Computed values

PBEsol run on HfW2RuO8 (Cmm2), Cl substituting for O (site 1 of 4), 1 in 16 finished: energy of substitution = 2.94 eV
r²SCAN run on rhombohedral BaSr2Cu (R3m), Sc_{Sr} (site 1 of 2), site fraction 1/14 finished: energy of substitution = 0.71 eV
HSE06 run on Sr2PdNiAs4 (Pm), Cd substituting for Pd, 1 in 4 finished: energy of substitution = 1.57 eV
LDA run on tetragonal TiAlN (I-4m2), Cr_{Ti}, site fraction 1/10 (remark: doubtful: it includes the strain energy of another functional's geometry) finished: energy of substitution = 1.55 eV
HSE06 run on tetragonal La2Au4GaSi3 (P-4m2), Pb_{Si} (4-fold site), site fraction 1/12 finished: energy of substitution = 0.48 eV
OFR2 run on L10 PtMn, Ag_{Mn}, site fraction 1/16 (remark: doubtful: it includes the strain energy of another functional's geometry) finished: energy of substitution = 1.10 eV
MS-PBEl run on stannite-type Cu2ZnSnS4, Cd_{Cu}, site fraction 1/10 (remark: doubtful: it includes the strain energy of another functional's geometry) finished: energy of substitution = 0.24 eV
HSE06 run on rhombohedral Na2LaO6I (R-3), F_{O}, site fraction 1/18 finished: energy of substitution = -1.00 eV
PBEsol run on tetragonal V3Al (P4/mmm), Cr_{V} (9-fold site), site fraction 1/24 finished: energy of substitution = 0.33 eV
r²SCAN run on trigonal La9In3N2 (P-3m1), O_{N}, site fraction 1/4 finished: energy of substitution = -2.69 eV
r²SCAN run on cubic TiTaMoRh (F-43m), Mn_{Mo}, site fraction 1/8 (remark: doubtful: a missing or small moment may come from starting with too little spin, or none) finished: energy of substitution = 0.70 eV
optPBE-vdW run on MoN (P3m1), Pb substituting for Mo, 1 in 18 (remark: doubtful: it includes the strain energy of another functional's geometry) finished: energy of substitution = 4.39 eV